DFT results

Ga5N3As2 [R3m], -2% (10-10) biaxial strain | DFT (r2SCAN) (remark: without LO-TO splitting) | highest-frequency Γ mode without LO–TO splitting: 666 cm⁻¹